Computed values

When an O atom (bonded to 4 In; to 3 In without the defect; 3.62 Å from the defect) at interstitial H (charge -1; as H on metal; nearest metals In at 1.7 Å, In at 2.5 Å, In at 3.1 Å, In at 3.3 Å and In at 3.4 Å) in amorphous ternary oxide containing indium and zinc in a mole ratio of 5 to 1 is calculated with r2SCAN meta-GGA (remark: such values missed their lab check; a learned potential made the glass; usually not the lowest form at this charge; includes a lasting rearrangement of the glass; the sign means little, as η is near 1), the ¹⁷O quadrupolar coupling constant C_Q is 3.72 MHz and the electric-field-gradient (EFG) asymmetry η is 0.91.
We ran LAK on r2SCAN geometries on an O atom (bonded to 4 Zn; 3.82 Å from the defect) at interstitial H (charge +1; as a hydroxyl; nearest metals Zn at 2.3 Å, Zn at 2.5 Å, Zn at 2.5 Å, Zn at 2.6 Å and Zn at 2.7 Å) in amorphous ternary oxide containing gallium and zinc in a mole ratio of 1 to 5 (remark: such values missed their lab check; a learned potential made the glass; the sign means little, as η is near 1) and found that its ¹⁷O quadrupolar coupling constant C_Q is 1.81 MHz.
When an O atom (bonded to 3 In and 1 Ga; 2.53 Å from the defect) at an O vacancy holding one H (charge -1; as H on metal; the missing O was bonded to 2 In and 2 Ga; nearest metals Ga at 1.6 Å, In at 2.1 Å, Ga at 2.2 Å, In at 2.8 Å and Zn at 3.4 Å) in a-InGaZnO (In:Ga:Zn = 3:2:1) is calculated with HSE06 on r2SCAN geometries (remark: such values missed their lab check; a learned potential made the glass; it may ionize in a larger cell; metals trap two of the electrons, and in HSE06 such forms are almost never as stable as charge +1), the ¹⁷O quadrupolar coupling constant C_Q is 2.55 MHz.
We ran HSE06 on r2SCAN geometries on an O atom (bonded to 2 In, 1 Ga and 1 Zn; 3.89 Å from the defect) at interstitial H (charge +1; as a hydroxyl; nearest metals Zn at 2.5 Å, In at 2.7 Å, Zn at 2.7 Å, In at 2.8 Å and Ga at 3.1 Å) in amorphous In-Ga-Zn oxide (In:Ga:Zn = 2:3:1) (remark: such values missed their lab check; a learned potential made the glass; includes a lasting rearrangement of the glass) and found that its ¹⁷O quadrupolar coupling constant C_Q is 3.82 MHz.
We ran r2SCAN with semicore states on an O atom (bonded to 2 Ga and 2 Zn at 1.94 to 2.05 Å) in amorphous ternary oxide containing gallium and zinc in a mole ratio of 1 to 2 (defect-free, quenched sample 5) (remark: such values missed their lab check; a learned potential made the glass) and found that its ¹⁷O quadrupolar coupling constant C_Q is 3.01 MHz.
When an O atom (bonded to 3 In; 3.34 Å from the defect) at an O vacancy holding one H (charge -1; as H on metal; the missing O was bonded to 2 In and 1 Ga; nearest metals Ga at 1.9 Å, In at 2.3 Å, In at 2.5 Å, In at 3.6 Å and Ga at 3.7 Å) in amorphous ternary oxide containing indium and gallium in a mole ratio of 1 to 1 is calculated with LAK on r2SCAN geometries (remark: such values missed their lab check; a learned potential made the glass; it may ionize in a larger cell; metals trap two of the electrons, and in HSE06 such forms are almost never as stable as charge +1), the ¹⁷O quadrupolar coupling constant C_Q is 5.34 MHz.
When an O atom (bonded to 1 In, 1 Ga and 1 Zn; 1.57 Å from the defect) at interstitial H (charge +1; as a hydroxyl; nearest metals Ga at 2.5 Å, Zn at 2.6 Å, Ga at 2.7 Å, In at 2.7 Å and In at 2.8 Å) in amorphous In-Ga-Zn oxide (In:Ga:Zn = 1:1:2) is calculated with LAK on r2SCAN geometries (remark: such values missed their lab check; a learned potential made the glass; includes a lasting rearrangement of the glass; the sign means little, as η is near 1), the ¹⁷O quadrupolar coupling constant C_Q is 2.83 MHz.
We ran r2SCAN with semicore states on an O atom (bonded to 3 In and 1 Zn at 2.11 to 2.27 Å) in amorphous ternary oxide containing indium and zinc in a mole ratio of 2 to 1 (defect-free, quenched sample 5) (remark: such values missed their lab check; a learned potential made the glass) and found that its ¹⁷O quadrupolar coupling constant C_Q is 3.37 MHz.